| crystal | system | theory | remark | result |
|---|---|---|---|---|
| Mn substituting for Al at the (211) twin boundary in θ-CuAl2 | number of solute atoms per unit GB area = 1.36 nm⁻² | r²SCAN | may include another fault beside the boundary | d_min(Mn-Al) 2.62 Å; d_min(Mn-Cu) 2.63 Å; increase in normal expansion over the pure, solute-free grain boundary 0.00 Å; local magnetic moment on the Mn solute 3.68 μB |
| substitutional Mn on Al sites at the Σ5 (210)[001] STGB in L1₂ Al3Sc | number of solute atoms per unit GB area = 0.89 nm⁻² | r²SCAN | - | d_min(Mn-Al) 2.47 Å; d_min(Mn-Sc) 3.07 Å; increase in normal expansion over the pure, solute-free grain boundary -0.05 Å; local magnetic moment on the Mn solute 3.30 μB |
| Mn_Ni substitution at the Σ3 (111)[1-10] STGB in CsCl-type NiAl | number of solute atoms per unit GB area = 7.04 nm⁻² | r²SCAN | - | d_min(Mn-Al) 2.56 Å; d_min(Mn-Ni) 2.69 Å; net Bader charge of the Mn solute atom -0.17 e; increase in normal expansion over the pure, solute-free grain boundary 0.14 Å; local magnetic moment on the Mn solute 3.28 μB |